We ran r2SCAN+rVV10 on HfSe₃(001) [P2₁/m] on a GaN(110) [F4̄3m] substrate and found that its work of separation is 0.382 J/m², its shortest distance across is 2.98 Å and its interface dipole is -0.707 eV. When PbBi₂Nb₂O₉ [Cmc2₁, No. 36] is calculated with HSE06, the computed least direct gap is 3.85 eV and the computed band gap with spin-orbit coupling is 3.30 eV. Measurements on it find a band gap of 2.88 eV (Aurivillius, undoped, single-phase). We ran r2SCAN+rVV10 with HSE06 band edges on the XeF₄(111̄) [P2₁/c]/MoSe₂(0001) [P6₃/mmc] interface, fit 2 and found that its valence offset (film less substrate) is -3.96 eV and its conduction offset (film less substrate) is -0.717 eV. We ran r2SCAN on Zr₆CuO [P1̄, No. 2] and found that its net moment is 0.00 μB per atom. When the β-Al₀.₇₅In₀.₂₅GaO₃/β-Al₀.₅In₀.₅GaO₃ heterojunction grown on β-Al₀.₅In₀.₅GaO₃(010) is calculated with a dielectric-dependent hybrid + spin-orbit coupling, the electron barrier from the first layer into the second is -0.510 eV, the computed first layer's gap is 5.34 eV and the computed second layer's gap is 4.68 eV. We ran r2SCAN+rVV10 on YSi₂(101̄0) [P6/mmm] on an AgInS₂(110) [I4̄2d] substrate, fit 4 and found that its shortest distance across is 2.17 Å and its interface dipole is -0.0939 eV. We ran r2SCAN+rVV10 on MgCl₂(0001) [P3̄m1] on an InSe(0001) [P6₃/mmc] substrate, fit 2 and found that its work of separation is 0.174 J/m², its shortest distance across is 3.54 Å and its interface dipole is -0.0517 eV. We ran r2SCAN+rVV10 with HSE06 band edges on an Al(111) contact to WSSe monolayer (S side down) (remark: this method failed a lab check: a barrier's change between two contacts, against spectra) and found that its electron barrier is 0.422 eV and its hole barrier is 1.51 eV.